DFT results

Sc2Ti2MoAl3 [I-4m2]
functional: GGA-PBEsol
mean density of states in a window of roughly ±0.2 eV centred on EF: 0.614 states/eV per atom

PtCuGaIn [F-43m]
functional: GGA-PBEsol
mean density of states in a window of roughly ±0.2 eV centred on EF: 0.256 states/eV per atom
mean Fermi velocity ⟨vF⟩: 10.32 10⁵ m/s
C11: 128.3 GPa
C12: 141.7 GPa
C44: -8.29 GPa

TiSnSe2Te2 [P2/m]
functional: HSE06+D3(BJ)
mean density of states in a window of roughly ±0.2 eV centred on EF: 0.238 states/eV per atom

Mg4Pd3Zn [R-3m]
functional: LAK
mean density of states in a window of roughly ±0.2 eV centred on EF: 0.344 states/eV per atom

1T''-VTe2 [C2/m], +5.4% shear strain between [100] and [010]
functional: v2-sregTM
mean density of states in a window of roughly ±0.2 eV centred on EF: 0.537 states/eV per atom

TiCoAg [I4mm], at 7.5 GPa
functional: LDA (VWN)
mean density of states in a window of roughly ±0.2 eV centred on EF: 0.619 states/eV per atom
mean Fermi velocity ⟨vF⟩: 2.646 10⁵ m/s

TiV2Ge2 [P4/mbm]
functional: GGA-PBEsol
mean density of states in a window of roughly ±0.2 eV centred on EF: 0.466 states/eV per atom

TiSnPtSe6 [P3m1], +2% strain along [1-100], no Poisson relaxation
functional: r2SCAN+D3(BJ)
mean density of states in a window of roughly ±0.2 eV centred on EF: 0.146 states/eV per atom
strain-induced change in total energy: 3.595 meV per atom
uniaxial stress (tension positive): 2.551 GPa

infinite-layer LaNiO2, under uniaxial strain of +0.8% in the [001] direction
functional: r²SCAN
mean density of states in a window of roughly ±0.2 eV centred on EF: 0.123 states/eV per atom
spin polarisation near the Fermi level: 63.53 %
maximum spin magnetic moment on a single atom: 0.933 μ_B
strain-induced change in total energy: 0.618 meV per atom
uniaxial stress (tension positive): 1.733 GPa

Hf5Mn4Cu [P4/mmm]
functional: HSEsol
mean density of states in a window of roughly ±0.2 eV centred on EF: 0.626 states/eV per atom
spin polarisation near the Fermi level: -44.23 %
maximum spin magnetic moment on a single atom: 3.345 μ_B

In2B3N3P2 [I-4m2]
functional: r²SCAN
mean density of states in a window of roughly ±0.2 eV centred on EF: 0.284 states/eV per atom

SmIn2O4Cl [P4/mmm]
functional: HSE
mean density of states in a window of roughly ±0.2 eV centred on EF: 0.281 states/eV per atom
spin polarisation near the Fermi level: 98.48 %
maximum spin magnetic moment on a single atom: 4.976 μ_B